First-principles data

Formula & System & Method & Remark & Result \\
\hline
CH3F(ads) → CH3(ads) + F(ads) on the Rh(211) surface & - & RPBE//rev-vdW-DF2 & not checked against measurements & reaction energy (each species adsorbed separately) -0.95 eV \\
TaF5* + H* → TaF4* + HF* on Al-terminated Al3Ta(110) & - & rev-vdW-DF2 & this method puts whole depositions too far uphill & reaction energy (each species adsorbed separately) 1.20 eV \\
AlHF2(ads) → AlF2(ads) + H(ads) on the Ru(0001) surface & - & r²SCAN+rVV10//rev-vdW-DF2 & this method puts whole depositions too far uphill & reaction energy (each species adsorbed separately) 0.04 eV \\
reaction Ti(N(CH3)2)Cl2* → TiCl2* + N(CH3)2* on Si-terminated C54-TiSi2(111) & - & optB88-vdW//rev-vdW-DF2 & this method puts whole depositions too far uphill & reaction energy (each species adsorbed separately) 0.20 eV \\
amorphous Si3N4 with 4.3 NH2 and 4.3 NH per nm² & reaction N-H* + MoCp2H2 → N-MoH2(C5H5)* + CpH (MoCp2H2 = bis(cyclopentadienyl)dihydridomolybdenum) at a full inhibitor layer of acetylacetone (enol) (bound by Hacac + NH2* → C5H7O2* + NH3; 3.4 per nm²), less one molecule per cell,, 1.16 nm² cell & optB88-vdW//r²SCAN+rVV10 & not checked against measurements; its edge-sharing tetrahedra may be unusually reactive; one patch of a glass that a learned potential made; the slab has a lower form & reaction energy (from the separated reactants to the adsorbed products) 2.04 eV; reaction energy (from the separated reactants to the separated products) 1.67 eV \\
Ti(C2H5)Br3(ads) → Ti(C2H4)Br3(ads) + H(ads) on Al-terminated γ-TiAl(110) & - & rev-vdW-DF2 & this method puts whole depositions too far uphill & reaction energy (each species adsorbed separately) 0.07 eV \\
MoHO2Cl* + H* -> MoO2Cl* + H2* on Mo (110) & - & optB88-vdW//rev-vdW-DF2 & this method puts whole depositions too far uphill & reaction energy (each species adsorbed separately) 0.76 eV \\
dissociation of adsorbed MoNF into adsorbed MoF and N on Mo/N-terminated β-Mo2N(001) & - & rev-vdW-DF2 & this method puts whole depositions too far uphill & reaction energy (each species adsorbed separately) 0.24 eV \\
elementary step CH2C(C)CH* → CH2CC* + CH* on the Ru/Si-terminated (110) surface of RuSi in the CsCl structure type & - & RPBE//rev-vdW-DF2 & not checked against measurements & reaction energy (each species adsorbed separately) 0.05 eV \\
Si(100)-(2×1) surface with every surface dimer terminated by one F per atom & etch step (*Ge)SiF3 + *Ge-F → *Ge + *Ge + SiF4(g) (SiF4 leaving, with a neighbour's F; once the site has reacted with 2 F2; Ge in place of three of the site's Si neighbours), 1.18 nm² cell & HSE06-D3(BJ)//r²SCAN+rVV10 & not checked against measurements & reaction energy (to the adsorbed products, before desorption) -0.57 eV \\
CF2O(ads) → CF2(ads) + O(ads) on the W(110) surface & - & r²SCAN+rVV10//rev-vdW-DF2 & not checked against measurements & reaction energy (each species adsorbed separately) -1.30 eV \\
CH2NC(a) → CH2(a) + CN(a), IrAl(110), Al/Ir termination & - & rev-vdW-DF2 & not checked against measurements & reaction energy (each species adsorbed separately) 0.10 eV \\
reaction IrO(Cp)* → Ir(Cp)* + O* on Ir(211) & - & rev-vdW-DF2 & this method puts whole depositions too far uphill & reaction energy (each species adsorbed separately) -0.88 eV \\
aminated m-HfO2(001) with 3.8 bridging NH2 and 3.8 bridging OH per nm² & etch step *Hf + *OH + HI(g) → *Hf-I + H2O(g) (HI turning OH into H2O), 1.06 nm² cell & rev-vdW-DF2//r²SCAN+rVV10 & not checked against measurements; other bonds change too; the surface is metastable, as it has a lower form & reaction energy (from the separated reactants to the separated products) 0.86 eV; reaction energy (from the separated reactants to the adsorbed products, before desorption) -1.24 eV; desorption energy of the gaseous product 2.09 eV \\
the reaction SiH3SiH2SiH2* → SiH3SiH2* + SiH2* on Si-terminated CoSi2(111) & - & r²SCAN+rVV10//rev-vdW-DF2 & not checked against measurements; a pose with a barely broken bond is lower; a bond is so stretched that an adsorbate may be little more than its pieces & reaction energy (each species adsorbed separately) -1.58 eV \\
hydrogen transfer from adsorbed Ta(CH3)(NH2)Cl2 to the N-terminated ε-TaN(10-11) surface to form adsorbed Ta(CH3)(NH)Cl2 & - & optB88-vdW//rev-vdW-DF2 & this method puts whole depositions too far uphill & reaction energy (each species adsorbed separately) -1.34 eV \\
amorphous WO3 with 4.1 OH per nm² (a model of tungsten's native oxide) & reaction O-H* + Ru(C6H6)(chd) → O-Ru(chd)(C6H6·H)* (Ru(C6H6)(chd) = (benzene)(1,3-cyclohexadiene)ruthenium), 1.46 nm² cell & optB88-vdW//r²SCAN+rVV10 & not checked against measurements; one patch of a glass that a learned potential made & reaction energy (from the separated reactants to the adsorbed products) -1.09 eV \\
Pt(PF3)2* → Pt(PF3)* + PF3* reaction on silicon-terminated PtSi(011) (axes b < a < c) & - & r²SCAN+rVV10//rev-vdW-DF2 & this method puts whole depositions too far uphill & reaction energy (each species adsorbed separately) 0.73 eV \\
Si0.5Ge0.5(100)-(2×1), with one H on each dimer atom & reaction Ge-H* + SiH2Cl2 → Ge-SiH2Cl* + HCl, 1.22 nm² cell & HSE06-D3(BJ)//r²SCAN+rVV10 & not checked against measurements; one random arrangement of the alloy & reaction energy (from the separated reactants to the adsorbed products) 0.10 eV; reaction energy (from the separated reactants to the separated products) 0.32 eV; desorption energy of the gaseous product 0.22 eV \\
amorphous SiO2 with 4.1 OH/nm² & reaction C3H9OSi* + H* → C3H10OSi at a full inhibitor layer of (diethylamino)trimethylsilane (bound by SiMe3(NEt2) + H* → SiC3H9* + C4H11N; 2.8 per nm²), 1.45 nm² cell & HSE06-D3(BJ)//r²SCAN+rVV10 & r2SCAN+rVV10 missed its lab check on layers' densities and losses; one patch of a glass that a learned potential made; the slab has a lower form & reaction energy (to the adsorbed products) 1.56 eV; reaction energy (to the separated products) 2.31 eV; desorption energy of the gaseous product 0.74 eV \\
amorphous Al2O3 with 7.2 OH/nm² & reaction O-[C4H12NSi]* + Ru(EtCp)2 → O-Ru(EtCp)* + [C4H12NSi]EtCp (Ru(EtCp)2 = bis(ethylcyclopentadienyl)ruthenium) at a full inhibitor layer of bis(dimethylamino)dimethylsilane (bound by SiMe2(NMe2)2 + H* → SiC4H12N* + C2H7N; 1.8 per nm²), less one molecule per cell,, 1.11 nm² cell & HSE06-D3(BJ)//r²SCAN+rVV10 & not checked against measurements; one patch of a glass that a learned potential made; the slab has a lower form & reaction energy (from the separated reactants to the adsorbed products) 3.22 eV; reaction energy (from the separated reactants to the separated products) 3.95 eV \\
dissociation step *Si(CH3)3 → *Si(CH3)2 + *CH3 on the Al-terminated (001) facet of theta-phase CuAl2 & - & optB88-vdW//rev-vdW-DF2 & not checked against measurements & reaction energy (each species adsorbed separately) -0.08 eV \\
CNH2(ads) → NH2(ads) + C(ads) on Si-terminated NbSi2(10-12) & - & RPBE//rev-vdW-DF2 & not checked against measurements; the surface itself rearranges & reaction energy (each species adsorbed separately) -0.67 eV \\
Si2H6* → 2 SiH3* on Si-terminated Mo3Si(110) & - & r²SCAN+rVV10//rev-vdW-DF2 & not checked against measurements; an adsorbate has partly split & reaction energy (each species adsorbed separately) -0.89 eV \\